Simulation summary

amorphous Ga-Zn oxide (Ga:Zn = 1:2), Zn atom (neighbours O at 1.93, 2.06, 2.09 and 2.14 Å; nearest metal Zn at 2.76 Å; 2.09 Å from the defect) at an O vacancy holding one H (charge 0; as H on metal; the missing O was bonded to 2 Ga and 1 Zn; nearest metals Ga at 1.7 Å, Ga at 2.0 Å, Zn at 2.1 Å, Zn at 2.5 Å and Zn at 3.4 Å); LAK on r2SCAN geometries (remark: not checked against measurements; a learned potential made the glass; the isotropic part lacks core polarization; this form is never the stable one in HSE06); zinc-67 isotropic hyperfine constant 95.0 MHz; principal ⁶⁷Zn HFCC (smallest in magnitude) 85.0 MHz; principal ⁶⁷Zn HFCC (middle in magnitude) 89.0 MHz; ⁶⁷Zn HFC tensor principal value of greatest magnitude 110 MHz